Within N12, monoclinic Na₅SbO₅ (space group C2/m, #12) is found to have a formation energy of -1.50 eV/atom.
Within optB88-vdW, a free-standing 2D crystal of orthorhombic AuHS (space group Aem2, #39) (1L nanosheet) (remark: doubtful: it includes the strain energy of another functional's geometry) is found to have a formation energy of -0.08 eV/atom.
Within HSE06+D3(BJ), a sheet of Zr4Se3Te5 (space group Pm) (1 layer) (remark: doubtful: it includes the strain energy of another functional's geometry) is found to have a formation energy of -1.03 eV/atom.
Within r²SCAN+SOC, tetragonal Zr₅Te₄ (space group I4/m, #87) (remark: doubtful: it includes the strain energy of another functional's geometry) is found to have a formation energy of -0.96 eV/atom.
orthorhombic Mo₂CoB₂ (space group Immm, #71) was studied in DFT-r2SCAN, where its formation energy equals -0.47 eV/atom.
hexagonal VMo₂CrN₄ (space group P-6m2, #187) was studied in DFT-r2SCAN, where its formation energy equals -0.69 eV/atom.
monoclinic MgPbBr₄ (space group P2/m, #10) was studied in MACE-MPA-0+D3(BJ) (machine-learned potential), where its formation energy equals -1.46 eV/atom.
triclinic ordered Ba₀.₅Sr₀.₂₅Ca₀.₂₅Se₀.₇₅S₀.₂₅ (space group P1, #1) was studied in MS1 (remark: doubtful: it includes the strain energy of another functional's geometry), where its formation energy equals -2.20 eV/atom.
tetragonal Mg₄La₃ (space group I4/mmm, #139) was studied in DFT-r2SCAN, where its formation energy equals -0.06 eV/atom.
Within vdW-DF, trigonal TlNO₂ (space group P3₁21, #152) is found to have a formation energy of -0.58 eV/atom. In the lab, TlNO2 (cubic, Pm-3m) shows a formation enthalpy of -142 kJ/mol (298 K).
monoclinic ordered MoAs₀.₇₅P₀.₂₅ (space group Pm, #6) was studied in DFT-PBEsol, where its formation energy equals -0.38 eV/atom.
monoclinic ordered GaTe₀.₅Se₀.₅ (space group C2/m, #12) was studied in r²SCAN+D3(BJ), where its formation energy equals -0.53 eV/atom.
Fe2MnSnN (space group P4/mmm) was studied in PET-OMat-S (machine-learned potential), where its formation energy equals -0.11 eV/atom.
tetragonal Rh₂Co₁₂NiPt (space group I4/mmm, #139) was studied in N12 (remark: doubtful: it includes the strain energy of another functional's geometry), where its formation energy equals 0.03 eV/atom.
tetragonal LaZr₂Ir₂ (space group I4/mmm, #139) was studied in r²SCAN+SOC (remark: doubtful: it includes the strain energy of another functional's geometry), where its formation energy equals -0.86 eV/atom.
A sheet of RhSbS3 (space group P21/m) (1 layer) was studied in DFT (LDA) (remark: doubtful: it includes the strain energy of another functional's geometry), where its formation energy equals -0.45 eV/atom.
Within DFT (LDA), triclinic NbS₃ (remark: doubtful: it includes the strain energy of another functional's geometry) is found to have a formation energy of -1.00 eV/atom.
tetragonal Hf₃Mn₂Fe (space group P4/mmm, #123) was studied in DFT-PBEsol, where its formation energy equals -0.21 eV/atom.
Within mBEEF, hexagonal Ba₃Mg₃CuAu₂ (space group P-62m, #189) (remark: doubtful: it includes the strain energy of another functional's geometry) is found to have a formation energy of -0.42 eV/atom.
cubic LiZrPtGa (space group F-43m, #216) was studied in DFT-PBEsol, where its formation energy equals -0.87 eV/atom.
double perovskite Ba₂CdTeO₆ was studied in MACE-MPA-0 (machine-learned potential), where its formation energy equals -2.08 eV/atom.
monoclinic La₅TlSe₃S (space group Cm, #8) was studied in PET-MAD-S 1.6 (machine-learned potential), where its formation energy equals -1.93 eV/atom.
Within rev-vdW-DF2, tetragonal NbRh₂Al₃ (space group P4/mmm, #123) (remark: doubtful: it includes the strain energy of another functional's geometry) is found to have a formation energy of -0.81 eV/atom.
orthorhombic Sc₂Zn₃Ge (space group Fmmm, #69) was studied in vdW-DF-C09, where its formation energy equals -0.57 eV/atom.
Within DFT-HSE06, monoclinic CdAl₄Sb₂As₂Se (space group Pm, #6) (remark: doubtful: it includes the strain energy of another functional's geometry) is found to have a formation energy of -0.50 eV/atom.
orthorhombic CrAsTe (space group Pca2₁, #29) was studied in DFT-r2SCAN, where its formation energy equals -0.34 eV/atom.
Within DFT-PBEsol, Fe2PtCoNi5 (space group Cm) is found to have a formation energy of -0.07 eV/atom.
Within PET-OMAD-S (machine-learned potential), ScPt2Ge (space group Cmcm) is found to have a formation energy of -1.01 eV/atom.
monoclinic ordered Ba₂Si₀.₅Ge₀.₅O₄ (space group Pm, #6) was studied in DFT (LDA) (remark: doubtful: it includes the strain energy of another functional's geometry), where its formation energy equals -2.93 eV/atom.
VW3Rh8 (space group C2/m) was studied in r²SCAN+SOC (remark: doubtful: it includes the strain energy of another functional's geometry), where its formation energy equals -0.19 eV/atom.
tetragonal Ag₄In (space group I4/m, #87) was studied in DFT-HSE06, where its formation energy equals -0.06 eV/atom.
AuInBi (space group P63mc) was studied in DFT-HSE06 (remark: doubtful: it includes the strain energy of another functional's geometry), where its formation energy equals -0.06 eV/atom.